Calculated properties

DFT (r2SCAN) run on MoSi2 [I4/mmm], cleavage through a sheet of Nb on Mo sites in the (001) plane, C11b structure, 2.44 Nb per nm² or 1 per 4 primitive cells of the plane, neutral cell, cut between atomic planes 1.33 Å apart, with Si outermost on both sides finished: cleavage stress σ at an opening of 2.2 Å (unrelaxed) = 5.18 GPa